Crystal	Symmetry	Functional	Theoretical bandgap energy [eV]
IrNiSi₂Y	I4̄m2, no. 119	r²SCAN	0.00